Computed values

compound	space group	system	theory	remark	result
zinc-blende SiGe	F-43m	Ga(Si)-V(Si) associate, an ordered alloy, charge 0, spin 1/2, about C1 symmetry, nucleus: Ga with 4 Ge at 2.42 to 2.56 Å, part of the defect, 4.38 Å from the atom with the most spin	r²SCAN on HSE06 geometries	-	site spin magnetisation (Voronoi-cell integration) 0.003 electrons
Ge(111):Br with one Br per top Ge	-	etch step (*Ge)3GeBr + H2O(g) → (*Ge)3Ge(OH) + HBr(g) (H2O replacing Br), 1.25 nm² surface cell	r²SCAN+rVV10	-	difference in zero-point energy between the transition state and the adsorbed state (TS minus adsorbed) -0.03 eV; difference in zero-point vibrational energy between the transition state and the separated reactants 0.01 eV; ΔZPE_ads (before reaction) 0.04 eV; ΔE_ZPE for the reaction, from isolated reactants to isolated products -0.08 eV
a-GaZnO (Ga:Zn = 1:1)	-	Zn atom (bonded to 4 O; 3.82 Å from the defect) at an O vacancy (charge 0; the missing O was bonded to 2 Ga and 1 Zn; nearest metals Zn at 1.4 Å, Ga at 1.7 Å, Ga at 3.0 Å, Ga at 3.1 Å and Ga at 3.4 Å)	r2SCAN	not checked against measurements; a learned potential made the glass; with the core hole its sign may differ	Zn 1s XPS binding energy shift (initial-state approximation) referenced to the mean of all Zn sites in the defect-free film 1.16 eV; initial-state chemical shift of the Zn 1s XPS binding energy from the same atom's defect-free value 0.10 eV
α-alumina	-	Rh(Al) defect, charge -1, spin 1/2, about C1 symmetry, nucleus: O with 3 Al at 1.81 to 1.94 Å and 1 Rh at 2.03 Å, 2.03 Å from the atom with the most spin, mean of 2 alike	PBEsol on HSE06 geometries	-	¹⁷O isotropic hyperfine coupling constant -10.1 MHz; anisotropic ¹⁷O hyperfine coupling constant b (A∥ = a + 2b) -2.41 MHz; ¹⁷O NQCC 2.73 MHz; site spin magnetisation (Voronoi-cell integration) 0.011 electrons